{"formula": "ScBaP", "sg": "P4/nmm, no. 129", "case": "(100)-oriented surface, 10.5 Å slab", "xc": "DFT (LDA)", "density of states within about 0.2 eV of the Fermi level [states/eV per atom]": 1.133}